First-principles data

HfMo5 (space group Cmmm, no. 65) was studied in DFT-HSE06, where its B_0 equals 245 GPa. Co2AuSn (space group P4/mmm, no. 123) was studied in PET-OMat-S (machine-learned potential), where its B_0 equals 143 GPa. Within DFT-PBEsol, Ca3Ga2O6 (space group I4/mmm, no. 139) is found to have a B_0 of 135 GPa. La2Pd2AlInGa4 (space group Pmm2) was studied in MACE-MPA-0 (machine-learned potential), where its B_0 equals 72 GPa. BaAg2TiTeS2Se (space group P1) was studied in SevenNet-l3i5 (machine-learned potential), where its B_0 equals 20 GPa. CaI2 (space group Pnma, no. 62) was studied in CHGNet 0.3.0+D3(BJ) (machine-learned potential), where its B_0 equals 18 GPa. Cr3B2 (space group P4/mbm, no. 127) was studied in MACE-MPA-0 (machine-learned potential), where its B_0 equals 307 GPa. Within MACE-MPA-0 (machine-learned potential), Ca7Sb3O2 (space group I4/mmm, no. 139) (same cell size and shape as Ca7Bi3O2) is found to have a B_0 of 38 GPa.